First-principles data

r2SCAN on HSE06 geometries predicts that the copper–boron complex (Cu_i–B_Si) in low quartz (SiO2) (charge -1, spin 1/2, about C2 symmetry, nucleus: Cu with 2 O at 2.07 Å and 1 Si at 2.34 Å, part of the defect and with the most spin) (remark: transition-metal guests' couplings missed their lab check; this charge is never the stable one; the orbital term is left out, and may be large) has a dipolar ⁶³Cu hyperfine coupling A_dip (A∥ = A_iso + 2A_dip) of 31.9 MHz.
DD-PBE0 on HSE06 geometries gives a substitutional copper impurity at the titanium site (CuTi) in anatase TiO2 in No. 141 (charge 0, spin 3/2, about C2v symmetry, nucleus: Cu with 6 O at 1.96 to 2.02 Å, part of the defect and with the most spin) (remark: transition-metal guests' couplings missed their lab check; a lower, rearranged state exists; the orbital term is left out, and may be large) a dipolar ⁶³Cu hyperfine coupling A_dip (A∥ = A_iso + 2A_dip) of -1.50 MHz.